Computed values

| Formula | Functional | Remark | Result |
|---|---|---|---|
| a single Al adatom on Al(111) with Zn in a quarter of its top layer | r2SCAN+rVV10 | the added element's arrangement is assumed | minimum adatom–Zn distance in the ground-state adsorption geometry 2.51 Å; vertical distance above the outermost atom of the clean surface, at the minimum-energy site 1.81 Å; adatom local spin magnetic moment, magnitude, by Hirshfeld analysis at the energetically most favorable site 0.00 μB |
| single Mo atom adsorbed on Zn(0001) | r2SCAN+rVV10 | functionals disagree on its spin | minimum adatom–Zn distance in the ground-state adsorption geometry 2.38 Å; vertical distance above the outermost atom of the clean surface, at the minimum-energy site 1.56 Å; Bader charge at the preferred adsorption site 0.19 e; adatom local spin magnetic moment, magnitude, by Hirshfeld analysis at the energetically most favorable site 2.25 μB |